Computed values

According to LAK, AlGaSSe2 (space group Cc) has a volume of 25.1 A^3/atom.
According to HSE06 hybrid DFT, Ti5Si3 (space group P63/mcm) has a mean density of states in a window of roughly ±0.4 eV centred on E$_F$ of 0.396 states/eV per atom.
At the HSE06 hybrid DFT level, a (100) slab of Ir$_2$Ni (space group No. 71) (thickness t = 12.1 Å) shows a mean density of states in a window of roughly ±0.2 eV centred on E$_F$ of 0.786 states/eV per atom.
According to EAM (force field), a (100) slab of Mo$_4$TaW$_4$ (space group No. 139) (thickness t = 4.7 Å) has a surface formation energy of 2.55 J/m².
According to SCAN+rVV10, a substitutional Pb impurity at the Ga site (next to 3 As and 1 P) in ordered In$_{0.25}$Ga$_{0.75}$P$_{0.25}$As$_{0.75}$ (space group No. 25) (1 out of 12) (remark: doubtful: it includes the strain energy of another functional's geometry) has a substitution energy of 1.81 eV.
According to SevenNet-0+D3(BJ) (machine-learned potential), OSSb$_2$Te (space group No. 12) has a formation enthalpy of -0.58 eV per atom.
At the r2SCAN meta-GGA level, Fe$_6$NiPdPt$_2$ (space group No. 99) shows a mean density of states in a window of roughly ±0.4 eV centred on E$_F$ of 0.651 states/eV per atom, a DOS spin polarization near E$_F$ of -60.09 % and a maximum local spin moment of 3.301 Bohr magnetons.
At the DFT-LDA level, a neutral H interstitial in Ti6BP2 (space group P-62m) (27-atom cell, from the pure elements) (remark: doubtful: it includes the strain energy of another functional's geometry) shows a defect formation energy of -0.54 eV.
According to r2SCAN meta-GGA, N$_7$Nb$_3$Ti$_4$ (space group No. 12) has a lattice parameter a of 10.10 Å, a unit cell dimension b of 3.026 Å and a unit cell dimension c of 9.228 Å.
At the r2SCAN meta-GGA level, AgMo$_9$Pt$_2$ (space group No. 10) shows a lattice parameter a of 5.597 Å, a unit cell dimension b of 3.950 Å and a unit cell dimension c of 8.855 Å.
At the DFT (PBEsol) level, a neutral Ag vacancy (site 2 of 3) in Ag5Zn2Ga4 (space group P-1) (33-atom cell) shows a mean density of states in a window of roughly ±0.4 eV centred on E$_F$ of 0.274 states/eV per atom.
According to r2SCAN+D3(BJ), a (100) slab of In$_2$SnSrZn (space group No. 107) (thickness t = 9.5 Å) has a mean density of states in a window of roughly ±0.2 eV centred on E$_F$ of 0.451 states/eV per atom.
At the DFT (PBEsol) level, a substitutional Pb impurity at the Mg site in MgPt$_2$ (space group No. 141) (1 out of 8) shows a mean density of states in a window of roughly ±0.4 eV centred on E$_F$ of 0.444 states/eV per atom.
According to HSE06 hybrid DFT, the (010) surface of Pb3CdSSe3 (space group Cm) (4.2 Å film) has an E$_{vac}$ − E$_{CBM}$ of 2.85 eV.
At the rVV10 level, a sheet of TiS5 (space group Cmcm) (3 layers) shows a cleaving energy of 0.34 J/m².
At the DFT (PBEsol) level, ordered FeGe$_4$As$_{1.5}$P$_{2.5}$ (space group No. 1) shows a calculated E$_{gap}$ of 0.51 eV.
At the N12 level, Al$_5$Co$_2$Hf (space group No. 139) (remark: doubtful: it includes the strain energy of another functional's geometry) shows a formation enthalpy of -0.54 eV per atom.
According to r2SCAN meta-GGA, a neutral Ta-site vacancy (site 2 of 2) in HfN$_4$NbTa$_2$ (space group No. 156) (pure-element reservoirs, 32-atom supercell) has a defect formation energy of 2.15 eV.
According to r2SCAN meta-GGA, a (0001) slab of Fe$_6$Ge$_4$Sc (space group No. 166) (thickness t = 6.5 Å) (remark: not the ground state) has a work function Φ of 5.23 eV.
According to DFT-LDA, a (010) slab of CoCu$_4$Ni (space group No. 8) (thickness t = 6.1 Å) has a mean density of states in a window of roughly ±0.2 eV centred on E$_F$ of 0.899 states/eV per atom, a DOS spin polarization near E$_F$ of -57.93 % and a maximum local spin moment of 1.670 Bohr magnetons.
According to r2SCAN meta-GGA, Co$_2$Ir$_3$La$_{18}$Ni (space group No. 2) has a mean density of states in a window of roughly ±0.4 eV centred on E$_F$ of 1.120 states/eV per atom and an energy of mixing ΔE$_{mix}$ (reference states: La$_6$IrCo and La$_6$IrNi, both in space group R-3) of -0.413 meV atom⁻¹.
At the HISS level, the (100) surface of MgTiO3 (space group P-1) (10.0 Å film) shows a calculated E$_{gap}$ of 6.01 eV. Measurements on bulk MgTiO3 (R-3) find a band gap of 3.7 eV (298 K).
According to r2SCAN meta-GGA, a substitutional In impurity at the Sb site in AsSb$_3$Zr$_5$ (space group No. 193) (1 out of 12) has a lattice parameter a of 8.630 Å, a unit cell dimension c of 5.947 Å, an average of the 13 shortest interatomic distances from the doping site of 3.222 Å and a relative variation of the volume per atom of 0.057 %.
At the vdW-DF2 level, a neutral Ba-site vacancy (next to 10 Ba and 2 Ca) in ordered Ba$_{0.875}$Ca$_{0.125}$ (space group No. 225) (32 atoms/cell) shows a mean density of states in a window of roughly ±0.4 eV centred on E$_F$ of 1.808 states/eV per atom.